formula  symmetry  case  functional  remark  result
non-crystalline Ga₂O₃  -  O atom (neighbours Ga at 1.86 Å (which has 4 O), Ga at 1.87 Å (4 O), Ga at 1.92 Å (4 O); 2.07 Å from the defect) at an O vacancy (charge +2; the missing O was bonded to 3 Ga; nearest metals Ga at 2.1 Å, Ga at 2.2 Å, Ga at 3.0 Å, Ga at 3.1 Å and Ga at 3.3 Å), 1 eV broadening, energy scale calibrated to ZnO's measured peak  r²SCAN with a full core hole  such values missed their lab check; a learned potential made the glass  onset of the O K-edge absorption (where the cross-section reaches 0.25 Mb) 533.01 eV; centroid of the O K-edge absorption (over 528 to 548 eV) 538.74 eV; peak energy of the O K-edge absorption (1st of 2 peaks) 534.0 eV; peak energy of the O K-edge absorption (2nd of 2 peaks) 537.0 eV
rearranged form of amorphous InGaZnO4 with OH  -  recoil ejection of In from the surface, kick along the outward normal to the In atom, which has 6 In-O bonds to the surface and lies 2.19 Å below the highest atom, 1.16 nm² cell at 0 K  PBEsol on r²SCAN geometries  not checked against measurements; a learned potential made the glass  frozen-atom removal energy (to take neutral In far away with every atom frozen) 12.10 eV
cubic W  Im-3m  Cr substituting for W at a ⟨100⟩ edge dislocation, Burgers vector ⟨100⟩, line along ⟨011⟩, glide plane (011), one defect per 8.9 Å of line  GGA-PBEsol  -  distance from Cr to its nearest atom (at the core) 2.46 Å; Löwdin charge of Cr (at the core) 0.28 e; distance of its best site from the core's centre 1.7 Å; excess Voronoi volume of its best site in the clean core -5.7 %
uncovered hexagonal La₂O₃(0001)  -  band of the antisymmetric Mo-O stretch of O bonded to La and Mo (2 modes per cell) at the reacting site after the step MoO2Cl2 → MoO2Cl* + Cl*, 1.2 nm² cell  GGA-PBEsol  not checked against measurements; the product may have lower forms; rough, from few k-points  infrared intensity (per cell, summed over both in-plane directions) 1300 km/mol
Ga at the coincidence interface of Cu(111) with Ti-terminated TiN(111)  -  one solute atom per 0.66 nm², matched at 4:3 surface cells, rotated by 30°, TiN strained by -2.4% and -2.4%  r²SCAN  this method missed its lab check; an idealized interface, with no sites tried inside the TiN; the conductor would break within itself first  Rice-Wang change in the work of separation per solute atom (negative if embrittling) (solute on the Cu fracture surface) -0.17 eV; change in the work of separation per area (solute on the Cu fracture surface) -0.04 J/m²
2-atom Ti cluster on hydroxylated monoclinic HfO₂(-111), with 2.3 terminal OH and 2.3 bridging OH per nm²  -  lowest form found, including any reaction with the surface  GGA-PBEsol  the same calculation in r2SCAN+rVV10 missed its lab check; it reacts with the surface, and a lower structure may well be missing  energy per atom relative to the bulk metal 1.87 eV; binding energy per atom against free atoms (positive if bound) 3.95 eV
ferroelectric Pca2_1 Hf₀.₅Zr₀.₅O₂(001) film sandwiched between Ti-terminated TiN(111) electrodes under short-circuit conditions  -  8 cation planes thick, ordered alloy, rock-salt TiN strained to fit the film, abrupt single-domain model, polarization counted from cubic fluorite  spin-polarized r²SCAN+rVV10 on geometries relaxed without spin  the same calculation in r2SCAN+rVV10 missed its lab check; includes any change in the interface's bonding  change in the electron barrier on polarization switching (pointing away from the electrode minus toward it) 0.50 eV
cluster of 3 rhodium atoms on an octahedrally coordinated (1T) PtSe₂ monolayer  -  lowest form found, unreacted with the surface  r²SCAN+rVV10  this method missed its lab check; rests on an intact structure that is metastable against reacting with the surface; the flat form isn't level  binding energy per atom against isolated adatoms (positive if bound) 0.39 eV
loss of one H atom from adsorbed CH₃CH₂CH₂CH₂ to the Co/Si-terminated CoSi₂(110) surface, leaving CH₃CH₂CH₂CH* and H*  -  -  optB88-vdW//rev-vdW-DF2  not checked against measurements  reaction energy (each species adsorbed separately) 0.06 eV
short-circuited Ir(110)/Hf₀.₅Zr₀.₅O₂(001)/Ir(110) capacitor with a polar Pca2_1 film  -  8 cation planes thick, ordered alloy, fcc Ir strained to fit the film, abrupt single-domain model, polarization counted from cubic fluorite  TASK on r²SCAN+rVV10 geometries  not checked against measurements  out-of-plane electric field in the film (negative if it opposes the polarization) 2.2 MV/cm
4H-SiC  -  B incorporated on the C sublattice neighboring vanadium incorporated on the Si sublattice, 4H polytype, charge -1, spin 1/2, on the quasi-cubic site of C and the quasi-cubic site of Si, about Cs symmetry, nucleus: Si with 4 C at 1.86 to 1.90 Å, 3.0 Å from the atom with the most spin, mean of 2 alike  PBEsol on HSE06 geometries  a mean over unlike nuclei or directions; sensitive to the k-mesh  net spin on the atom (in its Voronoi cell) 0.010 electrons
AlN  -  Si–Zr defect pair (Si_Al–Zr_Al), charge +1, C1 symmetry  HSE06 at r²SCAN's lattice  -  mean distance from Si to 4 N neighbours (for the defect's Si) 1.765 Å
adlayer of MoCp on Si-terminated Mo5Si3(110)  -  1.01 nm² cell  optB88-vdW//rev-vdW-DF2  not checked against measurements; a forced packing, past saturation  mean formation energy per adsorbate (5.0 per nm², against Mo(s), CH4(g) and H2(g)) 5.61 eV
ligand-exchange pathway from AlH(CH₃)₂ + BBr₃ to AlH(CH₃)Br + BBr₂CH₃ in the gas phase  -  -  r²SCAN-D4//ωB97X-D3(BJ)  not checked against measurements  activation enthalpy at 298 K (from separated reactants, singlet path) -0.2 kJ/mol
Zn diffusion along the Σ13 (320)[001] symmetric tilt grain boundary in fcc Cu  -  -  RPBE  the same calculation in r2SCAN missed its lab check  activation energy including any defect formation (along [001]) 0.70 eV; activation energy including any defect formation (along [2-30]) 1.23 eV
wet-etch step in which aqueous F⁻ breaks the Si-C bond of the SiC or SiCO model cluster SiF₃-C(SiH₃)₃  -  3 further explicit waters, etchant at 1 mol/L, associative path  ωB97M-V/SMD//B3LYP-D4  this method missed its lab check  Gibbs energy of the product complex relative to the separated reactants (25 °C) -102.5 kJ/mol
amorphous In-Ga-Zn oxide (In:Ga:Zn = 3:1:1)  -  In atom (with a share of the trapped electrons; neighbours O at 2.05, 2.06, 2.18 and 2.39 Å; nearest metal Ga at 2.66 Å; 1.82 Å from the defect) at an O vacancy holding one H (charge -1; as H on metal; the missing O was bonded to 3 In and 1 Ga; nearest metals Ga at 1.6 Å, In at 1.8 Å, In at 2.3 Å, In at 2.7 Å and In at 3.4 Å)  LAK ΔSCF on r²SCAN geometries  not checked against measurements; a learned potential made the glass; metals trap two of the electrons, and in HSE06 such forms are almost never as stable as charge +1; without the cell's charged background, about 0.2 eV higher per unit of positive charge  core-level In 3d binding-energy shift (relative to its element's mean in the defect-free film) -0.21 eV
bare Ta(110) surface  -  surface Ta atom (bonded to H and 10 Ta, and to N of the adsorbate; 0.1 Å above the adsorbate-free surface's top heavy atom) beside reacted SiMe2(NMe2)2 (split into C4H12NSi (on Ta), C2H5N (on Ta) and H (on Ta)), coverage 0.81 per nm²  RPBE ΔSCF on r²SCAN+rVV10 geometries  its lab check passed, but had no case like this; other products may be lower  core-level Ta 4f7/2 binding energy (from the Fermi level, calibrated to one measured line) 22.18 eV; core-level Ta 4f7/2 binding-energy shift (relative to the substrate's own line) 0.62 eV
non-crystalline Ni₆₀Al₁₅C₂₅  -  melt-quenched, begun with parallel moments, atoms at rest  r²SCAN + Kubo-Greenwood on PBEsol geometries  the same calculation in PBEsol missed its lab check on glasses; some light atoms bonded to each other; this functional tends to overestimate metals' moments; a learned potential made the glass  residual resistivity of one spin channel alone (spin parallel to the starting moments) 380 μΩ cm; residual resistivity of one spin channel alone (spin antiparallel to the starting moments) 380 μΩ cm
amorphous 1:2:1 indium-gallium-zinc oxide  -  O atom (bonded to 2 Ga and 1 Zn; 3.32 Å from the defect) at interstitial H (charge -1; as H on metal; nearest metals Ga at 1.6 Å, Ga at 2.7 Å, Ga at 2.9 Å, Zn at 3.2 Å and Zn at 3.4 Å)  r²SCAN  not checked against measurements; a learned potential made the glass; usually not the lowest form at this charge; without the cell's charged background, about 0.2 eV higher per unit of positive charge; with the core hole its sign may differ  initial-state O 1s binding-energy shift (relative to its element's mean in the defect-free film) 0.33 eV; initial-state O 1s binding-energy shift (relative to the same atom without the defect) 0.01 eV
insertion channel of the gas-phase GeH₂ + SiH(CH₃)₃ reaction leading to CH₃GeH₂SiH(CH₃)CH₃  -  -  transition-state theory with Eckart tunneling on ωB97M-V//ωB97X-D3(BJ)  this method missed its lab check on rates; may be far slower at low pressure  log10 of the rate constant in cm³ molecule⁻¹ s⁻¹ (100 °C, high-pressure limit) -24.9; log10 of the rate constant in cm³ molecule⁻¹ s⁻¹ (200 °C, high-pressure limit) -22.6; log10 of the rate constant in cm³ molecule⁻¹ s⁻¹ (300 °C, high-pressure limit) -21.0; log10 of the rate constant in cm³ molecule⁻¹ s⁻¹ (400 °C, high-pressure limit) -19.9
α-cristobalite SiO2(101) with 4.9 single silanols per nm²  -  surface O atom (bonded to Si, and to Si of the adsorbate; 0.1 Å below the adsorbate-free surface's top heavy atom; one of 2 alike) beside the adsorbed product of the step O-H* + O-SiCl3* → (O)2SiCl2* + HCl (earlier: SiCl4 binds at O-H and loses Cl as HCl), coverage 0.61 per nm²  r²SCAN ΔSCF on r²SCAN+rVV10 geometries  its lab check passed, but had no case like this; the product may have lower forms  core-level O 1s binding energy (from the vacuum level of the adsorbate-free surface, calibrated to one measured line) 538.56 eV; core-level O 1s binding-energy shift (relative to the substrate's own line) 0.59 eV; initial-state part of the O 1s shift (relative to the substrate's own line) 0.63 eV; final-state (screening) part of the O 1s shift (relative to the substrate's own line) -0.04 eV
amorphous In-Zn-O with In:Zn = 1:3  -  O atom (bonded to 2 In and 2 Zn; 3.58 Å from the defect) at an O vacancy holding two H (charge +2; as one H on metal and a hydroxyl; the missing O was bonded to 3 In and 1 Zn; nearest metals Zn at 1.7 Å, In at 2.0 Å, In at 2.6 Å, In at 3.0 Å and In at 3.6 Å)  r²SCAN  not checked against measurements; a learned potential made the glass; without the cell's charged background, about 0.2 eV higher per unit of positive charge; with the core hole its sign may differ  initial-state O 1s binding-energy shift (relative to its element's mean in the defect-free film) 0.12 eV; initial-state O 1s binding-energy shift (relative to the same atom without the defect) 0.21 eV
reaction SiHCl₃* → SiHCl₂* + Cl* on Ru/Si-terminated CsCl-type RuSi(110) with 6.2 CO per nm² preadsorbed  -  0.97 nm² cell  harmonic transition-state theory on rev-vdW-DF2  this method missed its lab check on clean surfaces' barriers; the surface itself rearranges; DFT didn't follow the whole path  log10 of the backward rate constant in s⁻¹ (300 °C, per site at unit coverages) -4.5